r2SCAN+rVV10 run on KHg₂NbMo₂Te₃Se₃ (P31m, No. 157) finished: volume = 24.9 Å³/atom
r2SCAN run on CaNd₃Te₄ (I4/mmm, No. 139) finished: volume = 32.1 Å³/atom
r2SCAN+rVV10 run on InSbS3 (Pnma) finished: volume = 23.7 Å³/atom
r2SCAN run on YCuSeS (P3m1, No. 156) finished: volume = 21.5 Å³/atom